r2SCAN+D3(BJ)-ATM predicts that O-site S (site 1 of 4) in CsB₂TaO₆ (space group Pmn2₁) (1/24 substitution) has a substitution energy of 3.33 eV. GGA-PBEsol gives Al-site Cd in LaYPd₄Al₂ (space group P6̄m2) (1/8 substitution) a substitution energy of 0.93 eV. GGA-PBEsol gives Mo-site Ta in Mo₂GaC MAX phase (1/16 substitution) a substitution energy of -0.73 eV. r2SCAN+D3(BJ)-ATM gives P-site Si in PNO (space group P3₂) (1/18 substitution) (remark: doubtful: it includes the strain energy of another functional's geometry) a substitution energy of -0.06 eV. HSE predicts that Mg-site Sr in geikielite (MgTiO₃) (space group R3̄) (1/14 substitution) (remark: doubtful: two programs disagree under PBEsol) has a substitution energy of 0.78 eV. GGA-PBEsol predicts that Mo-site Na in β-Mn-type Mo₃Al₂C (1/12 substitution) has a substitution energy of 2.24 eV. GGA-PBEsol gives Fe-site S in LiLa₂FeO₆ (space group R3̄) (1/4 substitution) (remark: not the ground state) a substitution energy of -0.27 eV. SCAN+rVV10 predicts that Ni-site Mn in BaNi₂Cu₃ (space group Cmcm) (1/8 substitution) (remark: doubtful: it includes the strain energy of another functional's geometry) has a substitution energy of -0.27 eV. r²SCAN predicts that Mg-site Zn in Rb₃MgH₅ (space group I4/mcm) (1/4 substitution) has a substitution energy of -0.08 eV. r²SCAN gives Cl substituting for Se in FrLiHgSe2 (space group I-4m2) (1 in 10) a substitution energy of -0.18 eV. AM05 predicts that Ta on a lattice site in Ge (space group P3̄m1) (1/36 substitution) (remark: doubtful: it includes the strain energy of another functional's geometry) has a substitution energy of 3.06 eV. optB88-vdW gives Au substituting for Cu in Ir4Cu3O12 (space group Im-3) (1 in 6) (remark: doubtful: it includes the strain energy of another functional's geometry) a substitution energy of 1.63 eV. SOGGA gives N substituting for C in LaPt2B2C (space group I4/mmm) (1 in 5) (remark: doubtful: it includes the strain energy of another functional's geometry) a substitution energy of -2.13 eV. DFT-LDA predicts that Ir-site Cu (site 1 of 2) in TaIr (space group Pmma) (1/12 substitution) (remark: doubtful: it includes the strain energy of another functional's geometry) has a substitution energy of 1.44 eV. rev-vdW-DF2 gives Pd-site Cu in LaPd₂Ge (space group Pnma) (1/16 substitution) (remark: doubtful: it includes the strain energy of another functional's geometry) a substitution energy of 1.01 eV. HSE gives As-site C in Sr₂CaNAs (space group Imma) (1/6 substitution) a substitution energy of 6.26 eV.